DFT results

Formula; System; Theory; Remark; Result
Cl2/porous graphene (one molecule, free-standing sheet, fused two-ring C10 unit removed, 8 rim atoms with one H each); in its physisorption well; r²SCAN+rVV10; the molecule can also react with the sheet; "distance of its centre of mass from the sheet's mid-plane 2.34 Å; lateral distance of its centre of mass from the defect's centre 0.69 Å; acute angle between the molecule's axis and the sheet's normal 48 degrees; Bader charge of the molecule -0.20 e; shortest distance from the molecule's Cl to the sheet's C 2.75 Å; shortest distance from the molecule's Cl to the sheet's H 2.54 Å"
one CH4 molecule on free-standing monolayer h-BN with a six-atom hole (one ring) whose 6 rim atoms each carry one H; in its physisorption well on the way in; r²SCAN+rVV10; -; "distance of its centre of mass from the sheet's mid-plane 2.75 Å; lateral distance of its centre of mass from the defect's centre 0.60 Å; Bader charge of the molecule 0.00 e; shortest distance from the molecule's H to the sheet's H 2.51 Å; shortest distance from the molecule's H to the sheet's B 3.11 Å; shortest distance from the molecule's C to the sheet's H 3.13 Å"
isolated HF molecule on defect-free, free-standing hexagonal bilayer SiO2; in its well within the opening; r²SCAN+rVV10; -; "distance of its centre of mass from the sheet's mid-plane 0.00 Å; acute angle between the line from the molecule's F to its H and the sheet's normal 90 degrees; Bader charge of the molecule -0.05 e; shortest distance from the molecule's H to the sheet's O 1.84 Å; shortest distance from the molecule's H to the sheet's Si 2.57 Å; F-H bond length in the molecule 0.949 Å"